{"compound": "YInPb2O7", "space_group": "Imma", "method": "HSE06 hybrid DFT", "CBM effective mass [m_e]": 0.22}
{"compound": "γ-tellurium dioxide", "system": "[001] axis strained by +2%, remaining dimensions unchanged", "method": "GGA-PBEsol", "CBM effective mass [m_e]": 0.59}
{"compound": "CaGaAsO", "space_group": "P6_3mc", "system": "shear strain of +2.25% between the [0001] and [1-100] directions", "method": "GGA-PBEsol", "remark": "doubtful", "CBM effective mass [m_e]": 0.13}
{"compound": "C8H4As2", "space_group": "P2_1/c", "system": "P = 4 GPa", "method": "DFT-LDA", "CBM effective mass [m_e]": 0.61}